First-principles data

transition-state theory on r2SCAN+rVV10 predicts that one He atom in amorphous SiOCN with 11 at.% H (Si₄₀O₄₀N₁₈C₁₀H₁₄ model) (bottleneck ring of one model cell (11 Si, 2 C, 2 N, 7 O), center-to-nearest-atom distance 2.25 Å in the undisturbed glass, minimum contact distance 2.28 Å (He···H)) (remark: not checked against measurements; the glass is a bond-switching model; uncertain by an order of magnitude or more; a real film may be far more permeable) has a decimal logarithm of the permeability P (mol m⁻¹ s⁻¹ Pa⁻¹) of that simulation cell in the dilute-gas limit at 25 °C of -13.4, a decimal logarithm of the permeability P (mol m⁻¹ s⁻¹ Pa⁻¹) of that simulation cell in the dilute-gas limit at 200 °C of -13.1 and a decimal logarithm of the permeability P (mol m⁻¹ s⁻¹ Pa⁻¹) of that simulation cell in the dilute-gas limit at 400 °C of -13.0.
transition-state theory on r2SCAN+rVV10 gives one CO2 molecule in p-OSG (SiCOH) with 2 CH3 per 3 Si (cell composition Si₂₇C₁₈O₄₅H₅₄) (single-cell bottleneck, center-to-nearest-atom distance 2.5 Å in the pristine glass, closest approach 2.64 Å between O and H) (remark: not checked against measurements; the glass is a bond-switching model; one of the path's saddles is unconfirmed, so the barrier may be too low; uncertain by an order of magnitude or more; a real film may be far more permeable) a decimal logarithm of the permeability P (mol m⁻¹ s⁻¹ Pa⁻¹) of that simulation cell in the dilute-gas limit at 200 °C of -11.4 and a decimal logarithm of the permeability P (mol m⁻¹ s⁻¹ Pa⁻¹) of that simulation cell in the dilute-gas limit at 400 °C of -12.0.
transition-state theory on r2SCAN on r2SCAN+rVV10 geometries gives one CO2 molecule in amorphous SiO2 (remark: not checked against measurements; a learned potential made the glass; uncertain by an order of magnitude or more; a real film may be far more permeable) a 5-cell median of log₁₀ permeability at 200 °C in the dilute limit, with permeability in mol·m/(m²·s·Pa) of -26.5, a 5-cell median of log₁₀ permeability at 400 °C in the dilute limit, with permeability in mol·m/(m²·s·Pa) of -23.3 and a 5-cell median of log₁₀ permeability at 900 °C in the dilute limit, with permeability in mol·m/(m²·s·Pa) of -19.9.
transition-state theory on r2SCAN+rVV10 gives one NH3 molecule in amorphous SiN:H network in which H makes up 20% of the atoms (Si₄₄N₆₂H₂₆ cell) (remark: not checked against measurements; the glass is a bond-switching model; may hold only below about 10^0 Pa; for the intact gas, which may also react with the glass; uncertain by an order of magnitude or more; a real film may be far more permeable; in some cells a lower path may be missing) a 5-cell median of log₁₀ permeability at 25 °C in the dilute limit, with permeability in mol·m/(m²·s·Pa) of -47.4.
transition-state theory on r2SCAN on r2SCAN+rVV10 geometries predicts that one NH3 molecule in a-C:H with 36 at.% H (modeled as C₉₆H₅₄) (remark: not checked against measurements; the glass is a bond-switching model; for the intact gas, which may also react with the glass; uncertain by an order of magnitude or more; a real film may be far more permeable) has a 5-cell median of log₁₀ permeability at 200 °C in the dilute limit, with permeability in mol·m/(m²·s·Pa) of -35.8 and a 5-cell median of log₁₀ permeability at 400 °C in the dilute limit, with permeability in mol·m/(m²·s·Pa) of -29.7.